Simulation summary

Calculations on monoclinic WTi3Si4 (Pm) with rVV10 yield a formation energy of -0.46 eV per atom.
With PBE, we obtain for tetragonal ordered Ba0.8Ca0.2SnO3 (P4/mmm) (remark: doubtful: it includes the strain energy of another functional's geometry) a formation energy of -2.11 eV per atom.
Calculations on tetragonal Pb2SnTiO6 (P4mm) with PBE yield a formation energy of -1.85 eV per atom.
With PBE, we obtain for rhombohedral Sn2Si3CGe4 (R3m) (remark: doubtful: it includes the strain energy of another functional's geometry) a formation energy of 0.41 eV per atom.
With r²SCAN, we obtain for rock-salt GeSe (Fm-3m) a formation energy of -0.14 eV per atom. In experiments on GeSe (Pnma), the formation enthalpy is -50.3 kJ/mol (298.15 K, fluorine combustion calorimetry).
Calculations on monoclinic GeTi5C5Sn (Cm) with PBE (remark: doubtful: it includes the strain energy of another functional's geometry) yield a formation energy of -0.17 eV per atom.
Calculations on cubic CuHf (Pm-3m) with r²SCAN (remark: doubtful: it includes the strain energy of another functional's geometry) yield a formation energy of -0.07 eV per atom.
Calculations on delta-Al3Ni2 with PBEsol (remark: doubtful: it includes the strain energy of another functional's geometry) yield a formation energy of -0.62 eV per atom. Measurements on it find a formation enthalpy of -67.5 kcal/mol (298 K).
With PET-OMAD-S (machine-learned potential), we obtain for ZrSiC2 (Pm) a formation energy of -0.12 eV per atom.
With PBE, we obtain for tetragonal ZrRuNiSi2 (I-4m2) a formation energy of -0.79 eV per atom.
Calculations on trigonal ReMoS2Se2 (P3m1) with optB88-vdW yield a formation energy of -0.55 eV per atom.
Calculations on trigonal Na3Gd3WSi4 (P3m1) with PBE+U yield a formation energy of -0.10 eV per atom.
Calculations on TaNbO5 (Pm) with PBE yield a formation energy of -2.77 eV per atom.
Calculations on orthorhombic ZrNbHf2Si4 (Pmmm) with PET-OMat-S (machine-learned potential) yield a formation energy of -0.45 eV per atom.
Calculations on tetragonal Cd3S2Se (I-4m2) with PET-OMat-S (machine-learned potential) yield a formation energy of -0.64 eV per atom.
With r²SCAN, we obtain for cubic La2FeAlO6 (Fm-3m) a formation energy of -3.15 eV per atom.